Simulation summary

Co on the vanadium site (Co_V) in TiVCl₆ (space group C2/m) (1/4 substitution) was studied in r2SCAN meta-GGA, where its cell spin magnetic moment equals 0.000 Bohr magnetons and its largest on-site spin moment equals 2.588 Bohr magnetons.

The (112̄0) face of CoNiCu₂ (space group P3m1) (6.2 Å thick film) was studied in r2SCAN meta-GGA, where its mean density of states in a window of roughly ±0.2 eV centred on EF equals 0.596 states/eV per atom, its degree of spin polarisation around EF equals -48.96 % and its largest on-site spin moment equals 2.128 Bohr magnetons.